Calculations on an O vacancy with added H near the interface of amorphous La2O3 on amorphous SiO2 (3.1 Å into the amorphous La2O3 from interface 1) with HSE06 hybrid DFT (remark: one site in one model; a lower structure may be missing; the passivant doesn't stay bonded at the defect; includes a wider rearrangement of the stack; not checked against measurements) yield a passivation reaction energy (negative if exothermic) exchanging atoms with H2 molecules (Fermi level at mid-gap of amorphous La2O3) of -1.10 eV.
Calculations on OH⁻-induced Si–Si cleavage of SiF3-SiH2OH in water (cluster model for Si) (3 further explicit waters, etchant at 1 mol/L, associative path) with ωB97M-V/SMD//B3LYP-D4 (remark: this method missed its lab check) yield a gas-phase electronic part of the Gibbs energy barrier at 25 °C of 102.5 kJ/mol, a continuum solvation part of the Gibbs energy barrier at 25 °C of -13.3 kJ/mol, a zero-point part of the Gibbs energy barrier at 25 °C of -0.8 kJ/mol, a thermal enthalpy part of the Gibbs energy barrier at 25 °C of -5.2 kJ/mol and an entropic (-TΔS) part of the Gibbs energy barrier at 25 °C of 11.4 kJ/mol.
With r2SCAN+rVV10, we obtain for Pd6 cluster adsorbed on clean TaC(100) (lowest heaped or upright form) a shortest Pd-Pd distance within the cluster of 2.65 Å, a shortest distance to a surface C atom of 2.01 Å, a net Bader charge on the cluster of -1.35 e, a net Hirshfeld spin moment on the cluster of 0.0 μB and an adhesion energy against the free cluster frozen in this shape (positive if bound) of 14.37 eV.
With r2SCAN meta-GGA, we obtain for Ni migration by the interstitial mechanism in Ta2AlC (space group P63/mmc) a magnetic moment of Ni (in the lowest state) of 0 μB, a relaxation volume (in the lowest state) of 6.9 Å³, a shortest Ni-Al distance (in the lowest state) of 2.18 Å and a shortest Ni-Ta distance (in the lowest state) of 2.80 Å.
With rev-vdW-DF2, we obtain for gaseous Er(iPr-guan)3 (from the crystal with space group P-1, 2 formula units per primitive cell) a lowest harmonic wavenumber of 32 cm-1.
With HSE06 hybrid DFT, we obtain for the complex formed by a N interstitial and Mn substituting for Ga in alpha-gallium(III) nitride (charge +1, spin 2, about Cs symmetry, nucleus: Ga with 4 N at 1.93 to 1.96 Å, 3.22 Å from the atom with the most spin, mean of 2 alike) (remark: a state with opposed spins is lower; not HSE06's ground state; the isotropic part lacks core polarization) an isotropic ⁶⁹Ga hyperfine coupling a of 16.5 MHz and an axial ⁶⁹Ga hyperfine coupling b (A∥ = a + 2b) of 1.13 MHz.
With PBEsol on HSE06 geometries, we obtain for an interstitial Mn atom in zincblende Si0.5Ge0.5 (an ordered alloy, charge +1, spin 2, about C3v symmetry, nucleus: Ge with 4 Si at 2.40 to 2.46 Å and 1 Mn at 2.81 Å, 2.81 Å from the atom with the most spin, mean of 3 alike) (remark: the isotropic part lacks core polarization) an isotropic ⁷³Ge hyperfine coupling a of -2.16 MHz and an axial ⁷³Ge hyperfine coupling b (A∥ = a + 2b) of -0.79 MHz.
With r2SCAN meta-GGA, we obtain for Nb substituting for Hf in m-hafnia (in its lowest form at each charge) (remark: the supercell may bias an open shell's anisotropy; not checked against measurements) a slope of the formation energy with tensile biaxial strain in the (001) plane (charge -1, Fermi level at the valence band top) of -54 meV/% and a slope of the formation energy with tensile strain under uniaxial stress along [100] (charge -1, Fermi level at the valence band top) of -61 meV/%.
Calculations on Br bound to the Ni vacancy in dinickel silicide (space group Pnma) (the lowest of the inequivalent Ni sites, Br next to 9 Ni and 1 Si, one Si atom moved from its own site to a site of Ni) with r2SCAN meta-GGA yield a Bader charge of Br of -0.42 e and a Bader volume of Br of 15.4 Å³.
With r2SCAN meta-GGA, we obtain for interstitial He at the perfect 60° dislocation in silicon (space group Fd-3m) (Burgers vector 1/2⟨110⟩, line along ⟨110⟩, glide plane (111), core structure: glide set, with a 5/7 ring and its core atoms paired along the line, one defect per 15.4 Å of line) (remark: this method missed its lab check) a binding energy to the dislocation (positive if they attract, Fermi level 0.21 eV above the valence band) of 0.80 eV and a binding energy to the dislocation (positive if they attract, Fermi level 0.34 eV above the valence band) of 0.80 eV.
With r2SCAN meta-GGA, we obtain for an O atom (bonded to 1 In, 1 Ga and 2 Zn; 2.80 Å from the defect) at interstitial H (charge -1; as a hydroxyl; nearest metals Ga at 2.4 Å, Zn at 2.6 Å, In at 2.8 Å, Ga at 3.0 Å and Ga at 3.1 Å) in a-In–Ga–Zn–O with cation ratio In:Ga:Zn = 2:3:1 (remark: such values missed their lab check; a learned potential made the glass; metals trap two of the electrons, and in HSE06 such forms are almost never as stable as charge +1; includes a lasting rearrangement of the glass) a quadrupole coupling C_Q of ¹⁷O of 2.56 MHz and a field-gradient asymmetry η of 0.44.
With rev-vdW-DF2, we obtain for an ordered monolayer of the amine C10H6F17N (R-NH2 → RNH2*, R = 1H,1H,2H,2H-perfluorodecyl) on bare tetragonal SrTiO3(001), TiO2-ended (2.2 molecules per nm², 2 per cell) (remark: this kind of calculation missed its lab check) a monolayer thickness (from the uncoated surface's top atom to the molecules', not counting H) of 9.9 Å.
With RPBE on rescaled r2SCAN geometries, we obtain for He bound to the Ru vacancy in ruthenium monosilicide (space group Pm-3m) (remark: not checked against measurements) a log10 of the vacancies per host atom needed to trap half of the He (100 °C) of -56.8, a log10 of the vacancies per host atom needed to trap half of the He (400 °C) of -31.2 and a log10 of the vacancies per host atom needed to trap half of the He (800 °C) of -19.4.
Calculations on a Si atom (bonded to 4 O at 1.61 to 1.66 Å; 3.8 Å from the defect's centre; 0.8 Å into the amorphous SiO2 from the interface) at interstitial O (charge 0; 1.8 Å into the amorphous HfO2 from the interface) in a stack of amorphous HfO2/amorphous SiO2 heterostructure with PBEsol ΔSCF on HSE06 geometries (remark: atoms' shifts narrowly missed their lab check; one small model of the interface; includes a wider rearrangement of the stack; atoms move off their sites; the frozen core made Si's shifts 12% too large in test molecules) yield a core-level Si 2p binding-energy shift (relative to the same atom without the defect) of 0.15 eV, an initial-state part of the Si 2p shift (relative to the same atom without the defect) of 0.13 eV and a final-state (screening) part of the Si 2p shift (relative to the same atom without the defect) of 0.02 eV.
Calculations on the reaction cyclo[CCHCHCHCHCHCHCH]* → CHCHCHCHCHCCHCH* on Al/Cu-terminated η2-CuAl(001) (axes b < c < a) with harmonic transition-state theory on rev-vdW-DF2 (remark: this method missed its lab check on barriers) yield a log10 of the forward rate constant in s⁻¹ (200 °C) of -0.2, a log10 of the forward rate constant in s⁻¹ (300 °C) of 2.0, a log10 of the forward rate constant in s⁻¹ (400 °C) of 3.6 and a log10 of the backward rate constant in s⁻¹ (300 °C) of 2.6.
Calculations on an O atom (neighbours Ga at 1.89 Å (which has 5 O), Ga at 1.89 Å (4 O), In at 2.10 Å (5 O)) in amorphous indium gallium oxide with an atomic In:Ga ratio of 1:1 (defect-free, quenched sample 6, 1 eV broadening, energy scale calibrated to ZnO's measured peak) with r2SCAN with a full core hole (remark: such values missed their lab check; a learned potential made the glass) yield an onset of the O K-edge absorption (where the cross-section reaches 0.25 Mb) of 531.96 eV, a centroid of the O K-edge absorption (over 528 to 548 eV) of 538.59 eV, a peak energy of the O K-edge absorption (1st of 2 peaks) of 534.6 eV and a peak energy of the O K-edge absorption (2nd of 2 peaks) of 538.5 eV.
With r2SCAN meta-GGA, we obtain for the 42 In atoms in a-In–Ga–Zn–O with cation ratio In:Ga:Zn = 3:1:1 (defect-free, quenched sample 8) (remark: not checked against measurements; a learned potential made the glass) a mean initial-state In 1s binding-energy shift (of the 21 bonded to 5 O, relative to the mean of all) of 0.06 eV and a mean initial-state In 1s binding-energy shift (of the 19 bonded to 6 O, relative to the mean of all) of -0.07 eV.
Calculations on the etch step (*O)SiF3 + H2O(g) → *OH + SiF3(OH)(g) (H2O breaking the last Si-O back bond; once the site has reacted with 3 HF) on α-quartz SiO2(0001), fully dehydroxylated, Si–O–Si bridged (1.44 nm² cell) with RPBE//r2SCAN+rVV10 (remark: not checked against measurements) yield an adsorption energy before reaction (negative if bound) of -0.23 eV, a reaction energy (from the separated reactants to the separated products) of -0.21 eV, a reaction energy (from the separated reactants to the separated products, at the best site found) of -0.23 eV, a reaction energy (from the separated reactants to the adsorbed products, before desorption) of -0.29 eV and a desorption energy of the gaseous product of 0.08 eV.
Calculations on the complex formed by Cl substituting for C and B substituting for C in 4H-silicon carbide (4H polytype, charge 0, on the C site with 4 Si at 1.88 to 1.90 Å and the C site with 4 Si at 1.89 Å, atom: Si with 2 C at 1.83 to 1.84 Å, 1 B at 1.85 Å and 1 Cl at 2.30 Å, 1.9 Å from the defect) with PBEsol ΔSCF on r2SCAN geometries (remark: such values missed their lab check; the frozen core may make Si's shifts 10 to 20% too large; less sure, as charge may have moved towards the hole) yield a core-level Si 2p binding-energy shift (relative to the same site in the perfect crystal) of -0.01 eV and a core-level Si 2p binding-energy shift (relative to the mean over Si's sites in the perfect crystal) of 0.01 eV.
With B3LYP-D4/C-PCM with no outer waters, we obtain for [Rh(NH3)6]³⁺ in aqueous solution (octahedral, singlet) a highest harmonic wavenumber of 3543 cm-1.
Calculations on an O atom (bonded to 2 In and 2 Zn; 3.21 Å from the defect) at an O vacancy holding one H (charge -1; as H on metal; the missing O was bonded to 3 In; nearest metals In at 1.9 Å, In at 2.0 Å, In at 2.7 Å, Zn at 3.0 Å and Zn at 3.1 Å) in amorphous indium zinc oxide with an atomic In:Zn ratio of 2:1 with HSE06 on r2SCAN geometries (remark: such values missed their lab check; a learned potential made the glass; it may ionize in a larger cell; metals trap two of the electrons, and in HSE06 such forms are almost never as stable as charge +1) yield a quadrupole coupling C_Q of ¹⁷O of -3.28 MHz.
Calculations on interfacial Cr in the Mo(110)/Ta-TaN(0001) coincidence interface (Ta-terminated TaN, WC structure type) (one solute atom per 1.05 nm², matched at 15:14 surface cells, rotated by 0.4°, TaN strained by 1.4% and -0.7%) with RPBE (remark: the same calculation in r2SCAN missed its lab check; an idealized interface, with no sites tried inside the TaN) yield a Rice-Wang change in the work of separation per solute atom (negative if embrittling) (solute on the Mo fracture surface) of -0.01 eV.
Calculations on an extra Mn atom in organosilicate glass (SiCOH) with CH2 as a quarter of its bridges (charge +1, mean over cells' lowest sites) with r2SCAN meta-GGA (remark: the glass is a bond-switching model) yield a Bader charge of Mn of 0.91 e and a net spin moment of 6 μB.
Calculations on PH3 on clean Re(0001) (coverage 0.95 per nm², reacted: split into PH (on Re) and 2 × H (on Re), 2 P-H bonds opened) with rev-vdW-DF2 (remark: the same calculation in r2SCAN+rVV10 missed its lab check; other products may be lower) yield a reactive adsorption energy from the gas (negative if exothermic) of -3.38 eV.